Calculated properties

Experimentally, unstrained C (diamond, Fd-3m) has a band gap of 5.5 eV (bulk). Within GW (G0W0@PBE), C (space group Fd$\bar{3}$m, No. 227) (under uniaxial strain of -1% in the [110] direction) is found to have a computed electronic band gap of 5.3 eV.

Within PBEsol, Ge$_2$HfZrO$_6$ (space group I4mm, No. 107) (pressurized to 6 GPa) is found to have an effective mass of electrons of 0.49 m₀.

Within PET-OMat-S (machine-learned potential), Nb4C3Ge (space group P63/mmc) is found to have a lowest q = 0 optical phonon frequency ν$_{opt}$ (minus sign if imaginary) of 58.33 cm^-1.

Within PW91, BaZnOSe (space group Pm, No. 6) ((001) biaxial strain, ε = -1.5%) is found to have a computed minimum direct band gap of 0.973 eV.